Compound & System & Functional & Remark & Reaction enthalpy at 298 K [eV] \\
\hline
reaction 3 Rh(acac)3(g) + 8 SiH3Cl(g) → Rh3Si4(s) + 9 CH3CCH(g) + 4 SiCl2(g) + 63/8 CH2CO(g) + 9/4 CO2(g) + 12 H2(g) + 45/8 H2O(g) & acac: acetylacetonate & ωB97M(2) with measured sublimation enthalpies and rev-vdW-DF2's formation energy of the solid & the same calculation in ωB97M-V missed its lab check & 24.77 \\
reaction Sc(Me-amd)3(g) + 3 Al(CH3CH(CH2)CH3)3(g) → Al3Sc(s) + 9/2 CH3CH(CH3)CH3(g) + 9/2 CH3C(CH2)CH3(g) + 3 CH3CHNCH3(g) + 3 HCN(g) + 3/2 H2(g) & Me-amd: N,N'-dimethylacetamidinate & ωB97M-V with measured sublimation enthalpies and rev-vdW-DF2's formation energy of the solid & this method missed its lab check & 7.68 \\
the reaction Ir(MeCp)(cod)(g) + 14 (CH3)2NNH2(g) → Ir(s) + 14 CH3NCH2(g) + 14 HCN(g) + 47/2 H2(g) & cod: 1,5-cyclooctadiene & ωB97M(2) with measured sublimation enthalpies & the same calculation in ωB97M-V missed its lab check & 19.29 \\
reaction Ru(acac)2(CO)2(g) + 18 H2O(g) → Ru(s) + 12 CO2(g) + 25 H2(g) & acac: acetylacetonate & ωB97M(2) with measured sublimation enthalpies & the same calculation in ωB97M-V missed its lab check & 7.76 \\